Calculated properties

Formula & Space group & Case & Theory & Remark & Result \\
\hline
Pb$_4$SeTe$_3$ & P4/mmm, #123 & - & DFT (LDA) & without LO-TO splitting & maximum zone-center phonon frequency (no LO-TO splitting) 116 cm^-1 \\
Sr$_2$CuO$_2$Cl & R$\bar{3}$m, #166 & - & DFT (LDA) & - & arithmetic mean of the Voigt and Reuss shear moduli 20.88 GPa; polycrystalline Young's modulus (Hill) 56.46 GPa; c$_{11}$ 98.70 GPa; c$_{12}$ 53.40 GPa; c$_{13}$ 44.14 GPa \\
intermetallic V$_2$MoFe & Fm$\bar{3}$m, #225 & with the lattice vectors of V$_2$CrFe & DFT (PBEsol) & doubtful & mean carrier speed at the Fermi energy 2.806 10⁵ m/s \\
Sc2Ni2Ge & Immm & +3% biaxial strain in the (010) plane & HSE03 & - & average volume per atom 16.3 A^3/atom \\
LiMgPtP & F-43m & - & DFT (PBEsol) & without LO-TO splitting & maximum zone-center phonon frequency (no LO-TO splitting) 363 cm^-1 \\
TaMoN (tantalum molybdenum nitride) & P4/nmm, #129 & - & WC & - & near-Fermi-level density of states (DOS, window half-width ≈ 0.2 eV) 0.260 states/eV per atom \\
Be$_3$Zn$_5$S$_7$Se & P3m1, #156 & - & DFT (r2SCAN) & - & average electron effective mass 0.26 m_e \\
La$_3$P$_2$Se & Immm, #71 & - & DFT (PBEsol) & - & bulk modulus 79 GPa \\